Calculated properties

pentatitanium trisilicide [P63/mcm, No. 193], fluorine trapped by the titanium vacancy, lowest-energy Ti site, F coordinated by 5 Ti by r²SCAN (remark: rough, from a coarse k-mesh) => relaxation volume ΔV_rel 0.2 Å³
Si2N2O [Cmc21], F on O's site next to P on Si's site, in its lowest form at each charge by HSE (remark: not checked against measurements) => defect relaxation volume in charge state -2 at EF = E_VBM 18.6 Å³, relaxation volume for q = -2, EF at the CBM 0.1 Å³, strain derivative of the defect formation energy, dE_f/dε, for biaxial tension in the (001) plane, q = -2, EF at the VBM -246 meV/%, linear coefficient of E_f(ε) for uniaxial stress in the [100] direction, ε > 0 in tension, charge state -2, εF at the VBM -97 meV/%
wurtzite gallium mononitride [P63mc, No. 186], Ca–Ca complex (Ca_Ga–Ca_Ga), most stable geometry for each charge state by r²SCAN (remark: the pair may not be bound; not checked against measurements) => defect relaxation volume in charge state -2 at EF = E_VBM 22.4 Å³, relaxation volume for q = -2, EF at the CBM 11.0 Å³, strain derivative of the defect formation energy, dE_f/dε, for biaxial tension in the (001) plane, q = -2, EF at the VBM -463 meV/%, strain sensitivity of the defect formation energy under [100] uniaxial tensile stress, signed minimum over orientations (q = -2, Fermi level at VBM) -158 meV/%, strain coefficient of the formation energy (tension positive) for uniaxial loading along [100] with free lateral relaxation, most positive over orientations, charge -2, Fermi level at EV -155 meV/%
rocksalt magnesium monoxide, Ga–Na complex (Ga_Mg–Na_Mg), most stable geometry for each charge state by HSE (remark: not checked against measurements) => relaxation volume of the defect with charge 0 3.4 Å³, (dE_f/dε_∥)_min over orientations, (001) biaxial strain, tension positive, q = 0 -51 meV/%, maximum dE_f/dε over defect orientations for biaxial tensile strain in the (001) plane, charge state 0 -42 meV/%, minimum ∂E_form/∂ε over orientations, uniaxial tension along [110] with lateral relaxation, charge state 0 -27 meV/%, strain sensitivity of the defect formation energy under [110] uniaxial tensile stress, signed maximum over orientations (q = 0) -13 meV/%
niobium subnitride [P-31m, No. 162], chlorine trapped by the niobium vacancy, chlorine with 5 Nb and 4 N in its coordination shell by r²SCAN (remark: rough, from a coarse k-mesh) => relaxation volume ΔV_rel 3.7 Å³
rhombohedral lanthanum aluminium oxide [R-3c, No. 167], Al-site Co, most stable geometry for each charge state by r²SCAN (remark: rough, as the host's stress is far from linear; not checked against measurements) => relaxation volume of the defect with charge 0 0.3 Å³, dE_f/dε for biaxial strain in the (001) plane, tension positive, q = 0 -12 meV/%, strain derivative of the defect formation energy under uniaxial tension along [100], charge state 0 -3 meV/%
moly disilicide [I4/mmm, No. 139], S interstitial migration, highest saddle point along the three-dimensional migration path, S adjacent to 4 Si and 4 Mo by r²SCAN (remark: rough, from a coarse k-mesh) => relaxation volume ΔV_rel 19.5 Å³
elemental ruthenium [Fm-3m, No. 225], substitutional S on the Ru site at the (111) intrinsic stacking fault by r2SCAN (VASP) => relaxation volume far from the fault 2.3 Å³
rhodium aluminide [Pm-3m, No. 221], argon trapped by the rhodium vacancy, argon with 8 Al and 6 Rh in its coordination shell by r²SCAN (remark: rough, from a coarse k-mesh) => relaxation volume ΔV_rel 11.9 Å³
monoclinic hafnium(IV) oxide [P21/c, No. 14], S–Y complex (S_O–Y_Hf), most stable geometry for each charge state by r²SCAN (remark: not checked against measurements) => defect relaxation volume in charge state -1 at EF = E_VBM 9.9 Å³, relaxation volume for q = -1, EF at the CBM 9.0 Å³, strain derivative of the defect formation energy, dE_f/dε, for biaxial tension in the (001) plane, q = -1, EF at the VBM -426 meV/%, linear coefficient of E_f(ε) for uniaxial stress in the [100] direction, ε > 0 in tension, charge state -1, εF at the VBM -81 meV/%
beta-gallium sesquioxide, Zn–vacancy complex (Zn_Ga–V_O), most stable geometry for each charge state by HSE (remark: not checked against measurements) => defect relaxation volume in charge state +1 at EF = E_VBM 4.3 Å³, relaxation volume for q = +1, EF at the CBM 11.8 Å³, strain derivative of the defect formation energy, dE_f/dε, for biaxial tension in the (001) plane, q = +1, EF at the VBM -58 meV/%, linear coefficient of E_f(ε) for uniaxial stress in the [100] direction, ε > 0 in tension, charge state +1, εF at the VBM 28 meV/%
zinc-blende GaAs [F-43m], interstitial N, in its lowest form at each charge by r²SCAN => relaxation volume of the defect with charge 0 11.3 Å³, (dE_f/dε_∥)_min over orientations, (001) biaxial strain, tension positive, q = 0 -121 meV/%, maximum dE_f/dε over defect orientations for biaxial tensile strain in the (001) plane, charge state 0 65 meV/%, minimum ∂E_form/∂ε over orientations, uniaxial tension along [110] with lateral relaxation, charge state 0 -59 meV/%, strain sensitivity of the defect formation energy under [110] uniaxial tensile stress, signed maximum over orientations (q = 0) 81 meV/%
B3 aluminium arsenide, Be–Be complex (Be_Al–Be_Al), most stable geometry for each charge state by HSE (remark: not checked against measurements) => defect relaxation volume in charge state -1 at EF = E_VBM -20.8 Å³, relaxation volume for q = -1, EF at the CBM -17.3 Å³, minimum dE_f/dε over defect orientations for biaxial tensile strain in the (001) plane, q = -1, EF at the VBM 96 meV/%, biaxial strain coefficient of the defect formation energy ((001) plane, tensile positive), highest value over all orientations, charge state -1, Fermi energy at the valence-band edge 116 meV/%, strain sensitivity of the defect formation energy under [110] uniaxial tensile stress, signed minimum over orientations (q = -1, Fermi level at VBM) 34 meV/%, strain coefficient of the formation energy (tension positive) for uniaxial loading along [110] with free lateral relaxation, most positive over orientations, charge -1, Fermi level at EV 77 meV/%
argutite (germanium(IV) oxide), Au interstitial, at the lowest point of the migration energy curve by GGA-PBEsol (remark: not checked against measurements) => defect relaxation volume in charge state +1 at EF = E_VBM 25.0 Å³, relaxation volume for q = +1, EF at the CBM 33.3 Å³
cubic boron monoarsenide, B-site Sc, most stable geometry for each charge state by HSE (remark: not checked against measurements) => relaxation volume of the defect with charge 0 18.4 Å³, dE_f/dε for biaxial strain in the (001) plane, tension positive, q = 0 -254 meV/%, minimum ∂E_form/∂ε over orientations, uniaxial tension along [110] with lateral relaxation, charge state 0 -205 meV/%, strain sensitivity of the defect formation energy under [110] uniaxial tensile stress, signed maximum over orientations (q = 0) -45 meV/%
zinc-blende GaP [F-43m], interstitial Mo, in the lowest form on its migration path by HSE (remark: not checked against measurements) => relaxation volume of the defect with charge 0 6.0 Å³
θ-aluminum(III) oxide, Si interstitial, at the lowest point of the migration energy curve by HSE (remark: not checked against measurements) => relaxation volume of the defect with charge 0 19.1 Å³
HfSiO4 [I41/amd], F on O's site next to Ti on Hf's site, in its lowest form at each charge by HSE (remark: not checked against measurements) => defect relaxation volume in charge state -1 at EF = E_VBM 6.1 Å³, relaxation volume for q = -1, EF at the CBM 2.1 Å³
cubic yttrium sesquioxide [Ia-3, No. 206], Y-site Fe, most stable geometry for each charge state by DD-r2SCAN (remark: not checked against measurements) => defect relaxation volume in charge state +1 at EF = E_VBM -14.9 Å³, relaxation volume for q = +1, EF at the CBM -10.2 Å³
Al3 Ru2 [I4/mmm, No. 139], carbon trapped by the aluminum vacancy, lowest-energy Al site, C coordinated by 4 Ru and 1 Al by r²SCAN (remark: rough, from a coarse k-mesh) => relaxation volume ΔV_rel -2.6 Å³
diamond cubic elemental silicon, Al–Au complex (Al_Si–Au_Si), most stable geometry for each charge state by r²SCAN (remark: the spin is unsure) => relaxation volume of the defect with charge 0 7.4 Å³, dE_f/dε for biaxial strain in the (001) plane, tension positive, q = 0 -57 meV/%, minimum ∂E_form/∂ε over orientations, uniaxial tension along [110] with lateral relaxation, charge state 0 -62 meV/%, strain sensitivity of the defect formation energy under [110] uniaxial tensile stress, signed maximum over orientations (q = 0) 9 meV/%
4H-carborundum [P63mc, No. 186], F–Ti complex (F_C–Ti_Si), most stable geometry for each charge state by HSE (remark: not checked against measurements) => defect relaxation volume in charge state +3 at EF = E_VBM 7.9 Å³, relaxation volume for q = +3, EF at the CBM 9.0 Å³, strain derivative of the defect formation energy, dE_f/dε, for biaxial tension in the (001) plane, q = +3, EF at the VBM -343 meV/%, strain sensitivity of the defect formation energy under [100] uniaxial tensile stress, signed minimum over orientations (q = +3, Fermi level at VBM) -145 meV/%, strain coefficient of the formation energy (tension positive) for uniaxial loading along [100] with free lateral relaxation, most positive over orientations, charge +3, Fermi level at EV -120 meV/%
hafnium zirconate [Pc, No. 7], La–Si complex (La_Zr–Si_Hf), ordered alloy, lowest-energy configuration for each charge state by HSE (remark: not checked against measurements) => defect relaxation volume in charge state -1 at EF = E_VBM 15.4 Å³, relaxation volume for q = -1, EF at the CBM 13.7 Å³, strain derivative of the defect formation energy, dE_f/dε, for biaxial tension in the (001) plane, q = -1, EF at the VBM -320 meV/%, linear coefficient of E_f(ε) for uniaxial stress in the [100] direction, ε > 0 in tension, charge state -1, εF at the VBM -109 meV/%
hexagonal lanthanum sesquioxide [P-3m1, No. 164], Zr interstitial, at the lowest point of the migration energy curve by GGA-PBEsol (remark: a rival form or path lies close; not checked against measurements) => defect relaxation volume in charge state +2 at EF = E_VBM 12.8 Å³, relaxation volume for q = +2, EF at the CBM 13.4 Å³
c-diindium trioxide, Mg–vacancy complex (Mg_In–V_In), most stable geometry for each charge state by HSE (remark: not checked against measurements) => defect relaxation volume in charge state -1 at EF = E_VBM -1.4 Å³, relaxation volume for q = -1, EF at the CBM -7.3 Å³
tetragonal rutile tin(IV) oxide, Sn-site Os, most stable geometry for each charge state by HSE (remark: not checked against measurements) => relaxation volume of the defect with charge 0 -3.6 Å³
monoclinic ZrO2 [P21/c], Al on Zr's site next to Cl on O's site, in its lowest form at each charge by r²SCAN (remark: not checked against measurements) => relaxation volume of the defect with charge 0 5.8 Å³, dE_f/dε for biaxial strain in the (001) plane, tension positive, q = 0 35 meV/%, strain derivative of the defect formation energy under uniaxial tension along [100], charge state 0 -26 meV/%
cubic diamond (carbon), S–S complex (S_C–S_C), most stable geometry for each charge state by HSE => defect relaxation volume in charge state +1 at EF = E_VBM 15.2 Å³, relaxation volume for q = +1, EF at the CBM 16.0 Å³, minimum dE_f/dε over defect orientations for biaxial tensile strain in the (001) plane, q = +1, EF at the VBM -956 meV/%, biaxial strain coefficient of the defect formation energy ((001) plane, tensile positive), highest value over all orientations, charge state +1, Fermi energy at the valence-band edge -698 meV/%, strain sensitivity of the defect formation energy under [110] uniaxial tensile stress, signed minimum over orientations (q = +1, Fermi level at VBM) -673 meV/%, strain coefficient of the formation energy (tension positive) for uniaxial loading along [110] with free lateral relaxation, most positive over orientations, charge +1, Fermi level at EV -274 meV/%
wurtzite aluminium nitride [P63mc, No. 186], S–Si complex (S_N–Si_Al), most stable geometry for each charge state by r²SCAN (remark: not checked against measurements) => relaxation volume of the defect with charge 0 13.5 Å³, dE_f/dε for biaxial strain in the (001) plane, tension positive, q = 0 -211 meV/%, minimum ∂E_form/∂ε over orientations, uniaxial tension along [100] with lateral relaxation, charge state 0 -95 meV/%, strain sensitivity of the defect formation energy under [100] uniaxial tensile stress, signed maximum over orientations (q = 0) -36 meV/%
boron nitride [F-43m, No. 216], Be–Mg complex (Be_B–Mg_B), most stable geometry for each charge state by HSE (remark: not checked against measurements) => defect relaxation volume in charge state -1 at EF = E_VBM 12.4 Å³, relaxation volume for q = -1, EF at the CBM 11.9 Å³, minimum dE_f/dε over defect orientations for biaxial tensile strain in the (001) plane, q = -1, EF at the VBM -516 meV/%, biaxial strain coefficient of the defect formation energy ((001) plane, tensile positive), highest value over all orientations, charge state -1, Fermi energy at the valence-band edge -434 meV/%, strain sensitivity of the defect formation energy under [110] uniaxial tensile stress, signed minimum over orientations (q = -1, Fermi level at VBM) -275 meV/%, strain coefficient of the formation energy (tension positive) for uniaxial loading along [110] with free lateral relaxation, most positive over orientations, charge -1, Fermi level at EV -163 meV/%
Ti2N [P42/mnm], He trapped at a vacancy of Ti, He next to 3 N by r²SCAN (remark: rough, from a coarse k-mesh) => relaxation volume ΔV_rel 0.6 Å³
zircon (ZrSiO4), F–vacancy complex (F_O–V_Zr), most stable geometry for each charge state by HSE (remark: not checked against measurements) => defect relaxation volume in charge state -3 at EF = E_VBM 10.4 Å³, relaxation volume for q = -3, EF at the CBM -2.8 Å³, strain derivative of the defect formation energy, dE_f/dε, for biaxial tension in the (001) plane, q = -3, EF at the VBM -116 meV/%, strain sensitivity of the defect formation energy under [100] uniaxial tensile stress, signed minimum over orientations (q = -3, Fermi level at VBM) -64 meV/%, strain coefficient of the formation energy (tension positive) for uniaxial loading along [100] with free lateral relaxation, most positive over orientations, charge -3, Fermi level at EV -47 meV/%